According to DFT (r2SCAN), the (010) surface of ThCo (space group Cmcm) (ending in Th over Co) has a surface energy of 0.97 J/m².
According to DFT (r2SCAN), the (31-1) surface plane of Zr2V2C3 (space group C2/m, No. 12) (V termination above Zr2C3) has a surface energy of 2.03 J/m².
At the DFT (r2SCAN) level, the (001) surface plane of Fe2AlGe (space group P4/mmm, No. 123) (half a plane of Fe termination above AlGe) shows a surface energy of 1.80 J/m².
According to r2SCAN+rVV10, the (110) surface plane of δ-GeS2 (space group I41/acd, No. 142) (half a plane of S termination above GeS) has a surface energy of 0.67 J/m².
At the DFT (r2SCAN) level, the (001) surface plane of Re3S4Br (space group P21/c, No. 14) (Br termination above S, ReS2 and 2 Re) shows a surface energy of 0.27 J/m².
At the r2SCAN+rVV10 level, the (20-1) surface plane of SrLaO (space group C2/m, No. 12) (O termination above La) shows a surface energy of 0.52 J/m².
At the DFT (r2SCAN) level, the (110) surface plane of HfAu2 (space group I4/mmm, No. 139) (HfAu2 termination above HfAu2) shows a surface energy of 1.20 J/m².
According to DFT (r2SCAN), the (0001) surface plane of CsK2Sc(PO4)2 (space group P-3m1, No. 164) (half a plane of Cs termination above O) has a surface energy of 0.36 J/m².
According to r2SCAN+rVV10, the (11-20) surface plane of rhombohedral GeTe (half a plane of GeTe termination above GeTe) has a surface energy of 0.47 J/m².
According to DFT (r2SCAN), the (001) surface plane of YRu4B4 (space group I41/acd, No. 142) (2 B termination above 2 Ru) has a surface energy of 2.30 J/m².
At the DFT (r2SCAN) level, the (0001) surface plane of Ni2Ga3 (space group P-3m1, No. 164) (Ga termination above Ni) shows a surface energy of 1.61 J/m².
At the DFT (r2SCAN) level, the (40-1) surface plane of NiV2S4 (space group C2/m, No. 12) (half a plane of NiS2 termination above V) shows a surface energy of 0.65 J/m².